DFT results

r2SCAN meta-GGA run on RuGa15Bi8P8 (space group P1), (100) surface finished: work function = 4.15 eV